{"compound": "4H-SiC", "space_group": "P63mc", "system": "Ge on Si's site next to O on C's site, 4H polytype, charge +1, spin 1/2, on the hexagonal site of C and the quasi-cubic site of Si, about Cs symmetry", "method": "r2SCAN on HSE06 geometries", "N↑ − N↓ summed over all C atoms [electrons]": 0.24, "N↑ − N↓ summed over all Ge atoms [electrons]": 0.43, "N↑ − N↓ summed over all O atoms [electrons]": 0.12, "N↑ − N↓ summed over all Si atoms [electrons]": 0.21}
{"compound": "β-Ga2O3 (C2/m) with Ta on 4.17% of the Ga sites (1.6×10²¹ cm⁻³)", "system": "periodic array of neutral dopants, site beside 6 O, at the undoped r2SCAN lattice, site symmetry m", "method": "r2SCAN", "remark": "the same calculation in HSE06 missed its lab check", "relative change in optical effective mass due to spin-orbit coupling for the undoped host with rigid bands at the same electron density [%]": 0.0}
{"compound": "amorphous SiO2 with 4.1 OH per nm²", "system": "band of the Si-O stretch of OH bonded to Si (mixed with the bend of OH bonded to Si; motion of the slab's own bonds; the lower in wavenumber of 2 such; one mode per cell) at the reacting site after the step O-H* + O-Ru(EtCp)* → (O)2Ru* + EtCpH (earlier: Ru(EtCp)(dmpd) binds at O-H and loses dmpd as Hdmpd; dmpd = 2,4-dimethylpentadienyl), 1.5 nm² cell", "method": "PBEsol", "remark": "such values missed their lab check in r2SCAN+rVV10; one small patch, and a learned potential made the glass; the product may have lower forms", "harmonic frequency [cm-1]": 833}
{"compound": "Ni(CH2CHCH2)Cp adsorbed on Ni-terminated δ-Ni2Si(100) (axes b < a < c) precovered with 22.9 Ni per nm²", "system": "slab area 1.05 × 10⁻¹⁴ cm² per cell", "method": "optB88-vdW//rev-vdW-DF2", "remark": "the same calculation in rev-vdW-DF2 missed its lab check on clean surfaces", "energy of formation relative to gaseous CpNi(C3H5) [eV]": -3.84, "ΔE_ads relative to the clean surface (positive = weaker adsorption) [eV]": -0.73}
{"compound": "a shorted capacitor of wurtzite Zn0.67Mg0.33O (0001) between N-ended MoN(0001) electrodes", "system": "8 cation planes thick, ordered alloy with zigzag chains of the rarer cation, NiAs-type MoN strained to fit the film, abrupt single-domain model", "method": "r2SCAN+rVV10", "remark": "not checked against measurements; an electrode reconstructed; carriers spilled into the film in r2SCAN+rVV10, so barriers and fields reflect a pinned band edge, not the interface", "polarisation perpendicular to the film for its central atomic structure at E = 0, relative to the h-BN-like layered phase [μC/cm2]": 80.3, "D (mid-film) [μC/cm2]": 79.3}
{"compound": "short-circuited W(110)/Hf0.5Zr0.5O2(001)/W(110) capacitor with a polar Pca2_1 film", "system": "8 cation planes thick, ordered alloy, bcc W strained to fit the film, abrupt single-domain model, polarization counted from cubic fluorite, with Pt in place of the metal of the electrode's first plane at its top interface, at the top electrode", "method": "PBEsol with a finer k-mesh on r2SCAN+rVV10 geometries", "remark": "the same calculation in r2SCAN+rVV10 missed its lab check; an electrode reconstructed; includes any change in the interface's bonding", "change in electron Schottky barrier height on polarization reversal (P away from minus toward the electrode) [eV]": -0.82}
{"compound": "gas-phase protolysis Ru(CH3)Cp(CO)2 + CH3OH → Ru(CH3O)Cp(CO)2 + CH4", "method": "transition-state theory with Eckart tunneling on PW6B95-D3(BJ)//ωB97X-D3(BJ)", "remark": "the same calculation in ωB97M-V missed its lab check on rates", "decadic logarithm of the reaction rate constant in cm³ per molecule per second at 100 °C in the high-pressure limit": -36.8, "decadic logarithm of the reaction rate constant in cm³ per molecule per second at 200 °C in the high-pressure limit": -32.2, "decadic logarithm of the reaction rate constant in cm³ per molecule per second at 300 °C in the high-pressure limit": -29.2, "decadic logarithm of the reaction rate constant in cm³ per molecule per second at 400 °C in the high-pressure limit": -27.0}
{"compound": "hydroxylated α-Al2O3(1-102) with 4.1 μ1-OH and 4.1 bridging OH per nm²", "system": "ordered monolayer of the aminosilane C12H29NSi (O-H* + R-SiMe2(NMe2) → O-SiMe2R* + HNMe2, R = octyl), molecules packed at 2.74 per nm², 2 to a cell", "method": "rev-vdW-DF2", "remark": "this kind of calculation missed its lab check; such tilts were far too large", "average chain tilt angle with respect to the surface normal [°]": 46}